Crystal; Case; Method; Remark; ¹⁷O C_Q [MHz]
underdense amorphous InGaZnO4 of density 5.24 g/cm³; O atom (bonded to 2 Ga and 1 Zn at 1.86 to 2.02 Å), defect-free, melt-quenched sample 4; LAK on r2SCAN geometries; "such values missed their lab check; a learned potential made the glass"; 4.56